{"compound": "KAgZn3S4", "space_group": "Cm", "method": "DFT-PBEsol", "formation energy [eV/atom]": -0.72}
{"compound": "NaSr₂LaTe₄", "space_group": "P2/m, monoclinic", "method": "DFT-PBEsol", "formation energy [eV/atom]": -1.53}
{"compound": "Zn₄TeS₃", "space_group": "Pm, monoclinic", "method": "rVV10", "formation energy [eV/atom]": -0.70}
{"compound": "Lu₂InS", "space_group": "R3̄m, rhombohedral", "method": "DFT-PBEsol", "formation energy [eV/atom]": -1.20}
{"compound": "ZrAuAg2", "space_group": "I-4m2", "method": "DFT-r2SCAN", "formation energy [eV/atom]": -0.22}
{"compound": "Bi₄O₄TeS", "space_group": "Cmmm, orthorhombic", "method": "LAK", "formation energy [eV/atom]": -1.01}
{"compound": "LuTa₂Ru₃", "space_group": "P4/mmm, tetragonal", "method": "OFR2", "formation energy [eV/atom]": -0.44}
{"compound": "InB₃P₂Sb₂", "space_group": "P4̄m2, tetragonal", "method": "DFT-r2SCAN", "formation energy [eV/atom]": 0.16}